Formula & Symmetry & System & Functional & Result \\
\hline
V$_{12}$Pt$_3$Si & Pmmm, No. 47 & - & r²SCAN & interband ε2 (0.5 eV) 104; interband ε2 (0.75 eV) 76; interband ε2 (1 eV) 66; interband ε2 (1.25 eV) 55; interband ε2 (1.5 eV) 48; interband ε2 (2 eV) 41 \\
Sc$_2$ZrPd$_4$Ge$_4$ & Immm, No. 71 & - & r²SCAN & electrons per atom (filled shells, Ge 4s) 1.4; band centre from the Fermi level (filled shells, Ge 4s) -9.25 eV; electrons per atom (filled shells, Ge 4p) 3.1; band centre from the Fermi level (filled shells, Ge 4p) -3.35 eV \\
Sr2Pd4BiAs3 & P-4m2 & - & HSE06 & calculated band gap with spin-orbit coupling 0.00 eV \\
ScHfIrAu & P4mm, No. 99 & 193Ir Mössbauer spectroscopy & r²SCAN & isomer shift against Ir metal (Ir) 1.31 mm/s \\
CsTlSiF$_6$ & P312, No. 149 & - & HSE06 & calculated band gap 5.7 eV \\
Ba$_2$Rh$_3$PdBi$_4$ & P-4m2, No. 115 & - & r2SCAN+rVV10 & electrons per atom (filled shells, Bi 6s) 1.7; band centre from the Fermi level (filled shells, Bi 6s) -11.21 eV; electrons per atom (filled shells, Bi 6p) 3.5; band centre from the Fermi level (filled shells, Bi 6p) -3.12 eV \\
Sc$_8$As$_4$S$_3$ & C2/m, No. 12 & - & r²SCAN & elastic constant (C11) 200 GPa; elastic constant (C12) 32.2 GPa; elastic constant (C13) 34.2 GPa; elastic constant (C22) 195 GPa; elastic constant (C23) 35.8 GPa; elastic constant (C33) 192 GPa \\
Hf$_3$Co$_2$Ir & Cmmm, No. 65 & - & r²SCAN & magnetisation 0.32 T; spin polarisation at Fermi level 53 % \\
EuGe(PO4)2 & C2/m & - & r²SCAN & formation energy -2.5 eV per atom \\
V2Pt & Fmmm & - & r²SCAN & resistivity times mean free path along worst axis 14.1 ×10⁻¹⁶ Ω m² \\
FrPt(SO$_4$)$_2$ & P-1, No. 2 & - & r²SCAN & calculated least direct gap 0.66 eV; calculated band gap with spin-orbit coupling 0.36 eV \\
CoGaCrO4 & P4122 & - & r2SCAN+U & elastic constant (C11) 317 GPa; elastic constant (C12) 107 GPa; elastic constant (C13) 158 GPa; elastic constant (C33) 267 GPa; elastic constant (C44) 106 GPa; elastic constant (C66) 54.1 GPa \\
BaPtGe$_2$ & Cmcm, No. 63 & - & r²SCAN & volume 23 Å³ per atom \\
Ni6ZnSb & P-6m2 & - & r²SCAN & quadrupole coupling size (Sb) 31.8 MHz; highest NQR line (Sb) 9.36 MHz \\
Sr$_4$Ca$_4$Co$_7$FeO$_{24}$ & Cm, No. 8 & - & r2SCAN+U & field gradient Vzz (Fe) 4.83 ×10²¹ V/m²; field gradient's asymmetry (Fe) 0.10 \\
Mg$_{14}$MnFeO$_{16}$ & Pmmm, No. 47 & - & HSE06 & calculated band gap 3.4 eV \\
Mg$_{14}$MnSn & Amm2, No. 38 & - & r²SCAN & mean Bader basin volume (Mg) 14.4 Å³; mean Bader basin volume (Mn) 49.8 Å³; mean Bader basin volume (Sn) 48.3 Å³ \\
LiPbUCl6 & P-31c & - & r2SCAN+U shifted to the HSE06 gap & calculated onset above band gap 0.05 eV; onset of direct absorption at 10 per μm 2.84 eV; direct absorption at 589 nm 0.00 per μm; efficiency of an ideal solar cell 0.5 μm thick by direct absorption 9.7 % \\
EuSn2O2(OH)2 & P21 & - & r2SCAN+rVV10 & formation energy -1.7 eV per atom \\
Ba$_4$PtCu$_3$ & Pmm2, No. 25 & - & r²SCAN & electrons per atom (filled shells, Ba 5p) 6.0; band centre from the Fermi level (filled shells, Ba 5p) -14.23 eV; electrons per atom (filled shells, Pt 5d) 9.5; band centre from the Fermi level (filled shells, Pt 5d) -2.84 eV; electrons per atom (filled shells, Cu 3d) 9.9; band centre from the Fermi level (filled shells, Cu 3d) -2.84 eV \\
Ag2SbAsS4 & Imma & - & r²SCAN & interband ε2 (3 eV) 32; interband ε2 (5 eV) 4.7 \\
Ag$_2$HgSiSe$_2$S$_2$ & C2, No. 5 & - & r²SCAN & bulk modulus 49 GPa \\
HfPdGe & P-62m, No. 189 & - & r²SCAN & mean Bader basin volume (Hf) 14.0 Å³; mean Bader basin volume (Pd) 18.6 Å³; mean Bader basin volume (Ge) 18.0 Å³ \\
K$_2$NiVSe$_4$ & Fddd, No. 70 & - & HSE06 & sizes of the largest moments within atomic spheres (Ni) 0.95 μB; sizes of the largest moments within atomic spheres (V) 0.25 μB \\
Sr3SnN & P63/mmc & - & HSE06 & sizes of the largest moments within atomic spheres (Sn) 0.36 μB \\
Ni$_2$Ir & I4/mmm, No. 139 & - & r²SCAN & colour CIELAB (L*) 86; colour CIELAB (a*) 3; colour CIELAB (b*) 1; colour CIELAB (C*) 3 \\
Ag$_2$ScTi$_2$S$_6$ & P-31m, No. 162 & - & r²SCAN & states at the Fermi level 0.45 per eV per atom \\
Cs2(N3)I & P4/mbm & - & r2SCAN+rVV10 shifted to the HSE06 gap & refractive index at long wavelengths 1.78; electronic permittivity 3.18; refractive index at 589 nm 1.82; birefringence at long wavelengths 0.160; birefringence at 589 nm 0.178; Abbe number 30 \\
LaNi$_2$Cu & R-3m, No. 166 & - & r²SCAN & mean Bader charge (La) 1.24 e; mean Bader charge (Ni) -0.47 e; mean Bader charge (Cu) -0.30 e \\
FeNbMoO6 & P42nm & - & r2SCAN+U & mean Bader basin volume (Fe) 9.4 Å³; mean Bader basin volume (Nb) 9.0 Å³; mean Bader basin volume (Mo) 9.4 Å³; mean Bader basin volume (O) 12.5 Å³ \\
AgMgPO$_4$ & P-1, No. 2 & - & r2SCAN + spin-orbit coupling & r2SCAN gap with the coupling 2.35 eV \\
Mg2GeSiN4 & Pmn21 & - & r²SCAN & field gradient Vzz (Mg) -1.55 ×10²¹ V/m²; field gradient's asymmetry (Mg) 0.29; quadrupole coupling size (Mg) 7.45 MHz; highest NQR line (Mg) 2.20 MHz; field gradient Vzz (Ge) -3.62 ×10²¹ V/m²; field gradient's asymmetry (Ge) 0.66 \\